Computed values

PBEsol predicts that a (11$\bar{2}$0) slab of NiGe (R$\bar{3}$m, no. 166) (8.4 Å slab) has a N(E) within ~0.2 eV of E$_F$ of 0.592 states/eV per atom.

MACE-MPA-0+D3(BJ) (machine-learned potential) gives SnHfGeSiO$_8$ (Pm, no. 6) a mean atomic volume of 11 Å3/atom.

PBEsol predicts that ordered Zr$_{0.25}$Ti$_{0.75}$GeSi (C222, no. 21) has a ΔH$_f$ of -0.6 eV atom⁻¹.

PBEsol gives neutral oxygen in an interstitial position (O$_{i}$) in ordered Si$_{0.5}$Ge$_{2.5}$N$_4$ (I$\bar{4}$, no. 82) (28-atom supercell, elemental reference states) (remark: doubtful: it includes the strain energy of another functional's geometry) a formation energy of 1.2 eV.

MACE-MPA-0 (machine-learned potential) predicts that HfVSi$_4$ (Amm2, no. 38) has a mean atomic volume of 15 Å3/atom.

PET-MAD-S 1.6 (machine-learned potential) predicts that YScAlN3 (P3m1) (remark: without LO-TO splitting) has a highest-frequency Γ mode without LO–TO splitting of 705 cm-1.

PBEsol predicts that a (11$\bar{2}$0) slab of AgInSn (P3m1, no. 156) (6.9 Å slab) has a WF of 4.1 eV.

PBE predicts that a (010) slab of VW (Cmmm, no. 65) (11.0 Å slab) has a calculated band gap of 0.0 eV.

HSE06@PBE gives a (0001) slab of phenacite-type Ge$_3$N$_4$ (7.8 Å slab) an electron affinity of 5.0 eV.

PBEsol predicts that BaSrZrSnO$_6$ (Pmmm, no. 47) has a largest normal-mode wavenumber at the simulation cell's Brillouin-zone center of 778.9 cm-1.

r2SCAN predicts that a (010) slab of ordered W$_{0.8}$Mo$_{0.2}$ (Fmmm, no. 69) (4.5 Å slab) has a N(E) within ~0.2 eV of E$_F$ of 0.962 states/eV per atom.

LDA gives Ge$_2$MnTe$_4$ (R3m, no. 160) (remark: doubtful: it includes the strain energy of another functional's geometry) a ΔH$_f$ of 0.0 eV atom⁻¹.